Calculated properties

Calculations on the (110) surface of Mg2MnO4 (P4122) (slab: large) with the study of adsorption in HSE06+D4 (starting from r2SCAN's structures) yield an adsorption energy of CO by HSE06+D4 of -0.39 eV.
Calculations on Ti3Sn2B4 (P-3m1) with DFT (PBEsol) yield a magnetic moment of 0.00 μB per atom.